At the r2SCAN level, rhombohedral Ga<sub>3</sub>AlO<sub>6</sub> (R-3, No. 148) shows a density of 5.90 g/cm³, an energy above competing phases of 21 meV/atom and a cohesive energy of 5.29 eV/atom. According to r2SCAN, triclinic Cu<sub>17</sub>S<sub>8</sub> (P-1, No. 2) has a density of 5.76 g/cm³, an energy above competing phases of 70 meV/atom, a cohesive energy of 3.73 eV/atom and a states at Fermi level of 0.11 per eV per atom.